A substitutional indium impurity at the hafnium site (InHf) in ferroelectric orthorhombic hafnium(IV) oxide (charge -2, spin 1/2, about C1 symmetry, nucleus: O with 3 Hf at 2.10 to 2.17 Å and 1 In at 2.26 Å, 2.26 Å from the atom with the most spin) was studied in r²SCAN on HSE06 geometries (remark: this charge is never the stable one; the electron may be partly the host's own), where its ¹⁷O C_Q equals -0.93 MHz and its spin density integrated over the atom's Voronoi cell equals 0.052 electrons.